Simulation summary

CaH2 (Fm-3m), ε_biax = +1% in the (001) plane, all other strains zero by LDA => theoretical band gap 0.0 eV
Y2ScGaO6 (R-3), on the lattice of Y2ScAlO6 by PBEsol => theoretical band gap 4.6 eV
La3CuSnS7 (P6_3) by sX-LDA => theoretical band gap 2.7 eV
Co4Al3Si (P4/mmm), external pressure of 10 GPa by AM05 => theoretical band gap 0.0 eV
C4H12I4N2 (P-1), at 3 GPa by r2SCAN => theoretical band gap 2.0 eV
TiNiCu2 (P21/m) by SCAN => theoretical band gap 0.0 eV
TiAgCo2 (P4/mmm) by HSE06 (remark: doubtful) => theoretical band gap 0.0 eV
Na2Li2TiS2O2 (C2/m), external pressure of 4 GPa by HSE06 => theoretical band gap 1.0 eV
SrCuGe3 (I4mm) by HSE06 => theoretical band gap 0.0 eV
SnInSbTe4, 2D slab by LDA => theoretical band gap 0.3 eV
TiMo2Si3Ge3 (C2), +2.4% uniaxial strain parallel to [010] by PBEsol => theoretical band gap 0.0 eV
NiSn (C2/m) by WC => theoretical band gap 0.0 eV
Sr3Mo2Se7 (I4/mmm) by PBEsol+DMFT => theoretical band gap 0.0 eV
La3BiSe2 (P-3m1), (0001) in-plane biaxial strain of +1.5% by HSE06 => theoretical band gap 0.0 eV
pyrochlore In2Si2O7, external pressure of 5 GPa by HSE06 => theoretical band gap 3.9 eV
Mg2Ge2SbPAs2 (P1), keeping the Mg2Sn2SbPAs2 lattice by r2SCANh => theoretical band gap 0.9 eV
Fe5Al3 (Cmmm), -0.75% uniaxial strain parallel to [001] by WC => theoretical band gap 0.0 eV
Cu2RhCo4Ni (P4/mmm) by PBEsol => theoretical band gap 0.0 eV
C5H4F2OS2 (C2/c) by rVV10 => theoretical band gap 3.1 eV
CaVSe3 (Pnma) by HSE06 => theoretical band gap 0.0 eV
C6H11NO2 (P-1), +1.5% axial strain along [010] at fixed cross-section by HSE06+D3(BJ) (remark: doubtful: a label or description may not fit the structure that was computed) => theoretical band gap 6.6 eV
C8H6N2O2S4 (P-1) by rVV10 => theoretical band gap 1.0 eV
Co3Al2Si (P4/mmm), spin-polarized, FM by PBEsol => theoretical band gap 0.0 eV
Hf3Ti3Ge2Si (P-62m) by HSE06 => theoretical band gap 0.0 eV